Within DFT (r2SCAN), an H atom (neighbours Zn at 1.65 Å (which has 3 O), Zn at 1.95 Å (5 O); nearest O at 2.69 and 2.78 Å) at an O vacancy holding one H (charge 0; as H on metal; the missing O was bonded to 1 In, 1 Ga and 1 Zn; nearest metals Ga at 2.0 Å, In at 2.0 Å, Zn at 2.1 Å, Zn at 2.8 Å and Ga at 3.0 Å) in amorphous phase of InGaZnO$_{4}$ (3 K/ps quench) (remark: a learned potential made the glass; it may ionize in a larger cell; this form is never the stable one in HSE06) is found to have a net s spin on the atom (in its PAW sphere) of 0.038 electrons.